First-principles data

Crystal  Space group  System  Functional  Result
Bi2K4S  C2/m  -  r2SCAN+rVV10  bulk modulus K 19 GPa
Y3CTe  Pm-3m  -  r2SCAN+rVV10  shear elastic modulus 47 GPa; Young's modulus 118 GPa
Mg8Hg2AlMoTe12  P1  -  r2SCAN+rVV10  net magnetic moment μ 0.0 Bohr magnetons per atom
Ta2Nb2InC2  P-3m1  no spin  r²SCAN  cell volume per atom 15 Å^3/atom